Computed values

[B2GP-PLYP-D3(BJ)//ωB97X-D3(BJ)] gaseous Al(OMe)3, name: trimethoxoaluminium (remark: not checked against measurements; the ion is at best metastable): adiabatic electron affinity E_ea = 0.02 eV, anion vertical electron detachment energy (VEDE) = 1.15 eV
[r²SCAN+rVV10//rev-vdW-DF2] gaseous Ru3(CO)12 in the saturated vapor over solid Ru3(CO)12, molecular solid, space group: P21/c, formula units per primitive cell: 4 (remark: the same calculation in rev-vdW-DF2 missed its lab check on differences between like compounds; melting and decomposition are ignored): vapour-phase mole fraction at the temperature where the vapour pressure reaches 1 Torr = 1